First-principles data

Crystal  Space group  System  Method  Remark  Result
Na₂SiMoN₄  I4̄  +1.5% isotropic strain within the (001) plane  vdW-DF-C09  -  volume 13.7 Å³/atom
CsInZnSe2  Cmme  -  r2SCAN  -  volume 34.0 Å³/atom
Sb₂Se₃S  Cm  -  r²SCAN+D3(BJ)  -  energy of formation -0.27 eV/atom
Tl₂TeS₄  C2/m  -  PET-OMat-S+D3(BJ) (machine-learned potential)  without LO-TO splitting  top optical phonon 299 cm-1